Computed values

gaseous SiCl2(py)⁻, doublet, anion of: dichloro(pyridine)silicon by ωB97X-D3(BJ) -> Si-Cl distance (center to ligand) 2.196 Å, Si-N distance 1.829 Å, Cl-Si-Cl angle 96 degrees, Cl-Si-N angle 97 degrees
reactant complex of the gas-phase ligand exchange WOCl4 + SiH3N(CH3)2 → WO(N(CH3)2)Cl3 + SiH3Cl, multiplicity: singlet by ωB97X-D3(BJ) -> Si-Cl distance (bond that the reaction forms) 3.14 Å, Si-Cl Mayer bond order (bond that the reaction forms) 0.07
the transition state of the gas-phase abstraction SiCl(CH3)3 + SiH3 → Si(CH3)3 + SiH3Cl, doublet path by ωB97X-D3(BJ) -> Si-Cl distance (breaking bond) 2.53 Å, Si-Cl Mayer bond order (breaking bond) 0.47, Si-Cl distance (forming bond) 2.42 Å, Si-Cl Mayer bond order (forming bond) 0.55
the transition state of the gas-phase protolysis SiH2Cl2 + CH3CH(CH3)OH → SiH2ClOCH(CH3)2 + HCl, singlet path by ωB97X-D3(BJ) -> Si-Cl distance (breaking bond) 2.63 Å, Si-Cl Mayer bond order (breaking bond) 0.45, H-O distance (breaking bond) 1.08 Å, H-O Mayer bond order (breaking bond) 0.63, Si-O distance (forming bond) 1.76 Å, Si-O Mayer bond order (forming bond) 0.81
gaseous SiCl2I2⁺, doublet, cation of: dichlorodiiodosilane by ωB97X-D3(BJ) -> Si-Cl distance (center to ligand) 1.979 Å, Si-I distance (center to ligand) 2.431 Å, Cl-Si-Cl angle 115 degrees, Cl-Si-I angle 114 degrees, I-Si-I angle 82 degrees
gaseous SiCl3I, name: trichloroiodosilane by ωB97X-D3(BJ) -> Si-Cl distance (center to ligand) 2.023 Å, Si-I distance 2.387 Å, Cl-Si-Cl angle 109 degrees, Cl-Si-I angle 110 degrees
exchange reaction SiCl4(g) + SiH(CH3)3(g) → SiHCl3(g) + SiCl(CH3)3(g) by ωB97X-D3(BJ) -> Si-Cl distance (reacting bond in the first reactant) 2.02 Å, Si-Cl Mayer bond order (reacting bond in the first reactant) 1.25, Hirshfeld charge on the Si in the first reactant 0.34 e, Si-H distance (reacting bond in the second reactant) 1.49 Å, Si-H Mayer bond order (reacting bond in the second reactant) 0.94, Hirshfeld charge on the Si in the second reactant 0.36 e
the gas-phase ligand exchange SiH3N(CH3)2 + Al(CH3)2Cl → SiH2ClN(CH3)2 + AlH(CH3)2 by ωB97X-D3(BJ) -> Si-Cl distance (new bond in the first product) 2.07 Å, Si-Cl Mayer bond order (new bond in the first product) 1.11, Hirshfeld charge on the Si in the first product 0.36 e, Al-H distance (new bond in the second product) 1.59 Å, Al-H Mayer bond order (new bond in the second product) 0.94, Hirshfeld charge on the Al in the second product 0.55 e
gaseous SiCl2(OH)2, name: dichlorodihydroxysilane by ωB97X-D3(BJ) -> Si-Cl distance (center to ligand) 2.039 Å, Si-O distance (center to ligand) 1.617 Å, Cl-Si-Cl angle 106 degrees, smallest Cl-Si-O angle 110 degrees, largest Cl-Si-O angle 112 degrees, O-Si-O angle 106 degrees
the transition state of the gas-phase oxidative addition RhCl(PF3)2 + SiH2Cl2 → Rh(SiH2Cl)Cl2(PF3)2, singlet path by ωB97X-D3(BJ) -> Si-Cl distance (breaking bond) 2.20 Å, Si-Cl Mayer bond order (breaking bond) 0.79, Rh-Si distance (forming bond) 2.60 Å, Rh-Si Mayer bond order (forming bond) 0.42, Rh-Cl distance (forming bond) 2.37 Å, Rh-Cl Mayer bond order (forming bond) 0.55
entrance-channel complex of the gas-phase Mo(CO)5 + SiH2Cl2 → Mo(SiH2Cl)Cl(CO)5 oxidative addition, multiplicity: singlet by ωB97X-D3(BJ) -> Si-Cl distance (bond that the reaction breaks) 2.06 Å, Si-Cl Mayer bond order (bond that the reaction breaks) 1.16, Mo-Si distance (bond that the reaction forms) 2.56 Å, Mo-Si Mayer bond order (bond that the reaction forms) 0.59, Mo-Cl distance (bond that the reaction forms) 3.94 Å, Mo-Cl Mayer bond order (bond that the reaction forms) 0.03
gas-phase reaction SiCl3(CH2CH2CH3) + cyclo[OSiH2OSiH2] → SiCl2(CH2CH2CH3)(OSiH2OSiH2Cl), second reactant: a molecular model of a siloxane ring of two Si; surface modeled: silica by ωB97X-D3(BJ) -> Si-Cl distance (reacting bond in the first reactant) 2.04 Å, Si-Cl Mayer bond order (reacting bond in the first reactant) 1.20, Hirshfeld charge on the Si in the first reactant 0.36 e, Si-O distance (reacting bond in the second reactant) 1.68 Å, Si-O Mayer bond order (reacting bond in the second reactant) 1.06, Hirshfeld charge on the Si at the reaction site in the second reactant 0.5 e
the transition state of the gas-phase reaction SiCl(CH3)3 + Si(NH2)(OSiH3)3 → Si(CH3)3(NH2) + SiCl(OSiH3)3, singlet path, step 1 of 2; second reactant: a molecular model of an amino group on oxide; surface modeled: silicon oxynitride by ωB97X-D3(BJ) -> Si-Cl distance (bond that the reaction forms) 3.14 Å, Si-Cl Mayer bond order (bond that the reaction forms) 0.12
gas-phase reaction SiCl3(CH2CH2CH3) + Si(OCH3)(OSiH3)3 → Si(OSiH3)3(OSiCl2(CH2CH2CH3)) + CH3Cl, second reactant: a molecular model of a methoxy group; surface modeled: silica by ωB97X-D3(BJ) -> Si-Cl distance (reacting bond in the first reactant) 2.04 Å, Si-Cl Mayer bond order (reacting bond in the first reactant) 1.20, Hirshfeld charge on the Si in the first reactant 0.36 e, C-O distance (reacting bond in the second reactant) 1.42 Å, C-O Mayer bond order (reacting bond in the second reactant) 0.87, Hirshfeld charge on the C in the second reactant -0.02 e
gas-phase SiHCl3 + Al(CH3)3 ligand-exchange product complex before dissociation into SiHCl2CH3 and Al(CH3)2Cl, multiplicity: singlet by ωB97X-D3(BJ) -> Si-Cl distance (bond that the reaction breaks) 3.42 Å, Si-Cl Mayer bond order (bond that the reaction breaks) 0.06, Al-C distance (bond that the reaction breaks) 3.97 Å, Al-C Mayer bond order (bond that the reaction breaks) 0.00, Si-C distance (bond that the reaction forms) 1.84 Å, Si-C Mayer bond order (bond that the reaction forms) 1.17
the reactant complex of the gas-phase ligand exchange RhCl(CO)2 + SiH3N(CH3)2 → Rh(N(CH3)2)(CO)2 + SiH3Cl, singlet by ωB97X-D3(BJ) -> Si-Cl distance (bond that the reaction forms) 3.07 Å, Si-Cl Mayer bond order (bond that the reaction forms) 0.11
insertion SiHCl3(g) + SiCl2(g) → SiHCl2SiCl3(g) by ωB97X-D3(BJ) -> Si-Cl distance (broken bond, in the product) 3.55 Å, Si-Cl Mayer bond order (broken bond, in the product) 0.02, Si-Si distance (new bond in the product) 2.31 Å, Si-Si Mayer bond order (new bond in the product) 0.90, Si-Cl distance (new bond in the product) 2.03 Å, Si-Cl Mayer bond order (new bond in the product) 1.24
reactant complex of the gas-phase oxidative addition Ir(acac) + SiH2Cl2 → Ir(SiH2Cl)(acac)Cl, singlet; acac: acetylacetonate by ωB97X-D3(BJ) -> Si-Cl distance (bond that the reaction breaks) 2.08 Å, Si-Cl Mayer bond order (bond that the reaction breaks) 1.01, Ir-Si distance (bond that the reaction forms) 3.44 Å, Ir-Si Mayer bond order (bond that the reaction forms) 0.04, Ir-Cl distance (bond that the reaction forms) 2.36 Å, Ir-Cl Mayer bond order (bond that the reaction forms) 0.45
entrance-channel complex of the gas-phase Ru(CO)3 + SiH2Cl2 → Ru(SiH2Cl)Cl(CO)3 oxidative addition, multiplicity: singlet by ωB97X-D3(BJ) -> Si-Cl distance (bond that the reaction breaks) 2.08 Å, Si-Cl Mayer bond order (bond that the reaction breaks) 1.00, Ru-Si distance (bond that the reaction forms) 3.65 Å, Ru-Si Mayer bond order (bond that the reaction forms) 0.00, Ru-Cl distance (bond that the reaction forms) 2.49 Å, Ru-Cl Mayer bond order (bond that the reaction forms) 0.32
gas-phase reaction SiCl3(CH2CH2CH3) + SiF(OH)(OSiH3)2 → SiCl2(CH2CH2CH3)(OSiF(OSiH3)2) + HCl, second reactant: a molecular model of a silanol beside a fluoride; surface modeled: silica by ωB97X-D3(BJ) -> Si-Cl distance (reacting bond in the first reactant) 2.04 Å, Si-Cl Mayer bond order (reacting bond in the first reactant) 1.20, Hirshfeld charge on the Si in the first reactant 0.36 e, H-O distance (reacting bond in the second reactant) 0.96 Å, H-O Mayer bond order (reacting bond in the second reactant) 0.93
RhCl(CO)2···Si2H6 precursor complex on the gas-phase silylation pathway to Rh(SiH3)(CO)2 + SiH3Cl, multiplicity: singlet by ωB97X-D3(BJ) -> Si-Cl distance (bond that the reaction forms) 3.81 Å, Si-Cl Mayer bond order (bond that the reaction forms) 0.00
second transition state in the aqueous cleavage of the Si-Cl bond of SiCl(OH)2-Cl by F⁻, 3 further explicit waters, etchant at 1 mol/L, associative path; at this point: Si-Cl breaks by B3LYP-D4/C-PCM -> Si-Cl distance (bond to the leaving group) 2.571 Å, magnitude of the imaginary frequency 118 cm-1
the gas-phase protolysis SiH3CH3 + HCl → SiH3Cl + CH4 by ωB97X-D3(BJ) -> Si-Cl distance (new bond in the first product) 2.05 Å, Si-Cl Mayer bond order (new bond in the first product) 1.13, Hirshfeld charge on the Si in the first product 0.34 e, H-C distance (new bond in the second product) 1.10 Å, H-C Mayer bond order (new bond in the second product) 1.00
gas-phase WCl5 + Si2H6 ligand-exchange product complex before dissociation into WHCl4 and SiH3SiH2Cl, multiplicity: doublet by ωB97X-D3(BJ) -> Si-Cl distance (bond that the reaction forms) 2.11 Å, Si-Cl Mayer bond order (bond that the reaction forms) 0.95